Task: estimate the PBEsol result for La$_5$GaSe$_4$ in I4/m.
Answer: elastic stiffness coefficient c$_{33}$ 176.5 GPa, elastic stiffness coefficient c$_{44}$ 20.10 GPa, ν$_H$ 0.283, polycrystalline longitudinal sound velocity 4.275 km/s, speed of sound (shear waves, polycrystal) 2.353 km/s and Debye temperature derived from elastic moduli 257.6 K

Q: What does r2SCAN give for a Si atom occupying a Ni lattice site in L12 Ni$_3$Ge (1 in every 24 substituted)?
A: The lattice parameter a is 3.540 Å, the ⟨d⟩ from the doped site to its 12 NNs is 2.493 Å and the lattice volume change on a per-atom basis is 0.638 %.